bare Mo(110), C atom (bonded to H and 2 C, and to Mo of the surface; one of 4 alike) of intact adsorbed MgCp2, coverage 0.89 per nm² by PBEsol ΔSCF on r2SCAN+rVV10 geometries (remark: not checked against measurements; partly dissociated, with a bond stretched by over 18%) => core-level C 1s binding-energy shift (relative to C bonded to H, 2 C and Mg in gaseous MgCp2, after adding the adsorbate-free surface's work function) -1.41 eV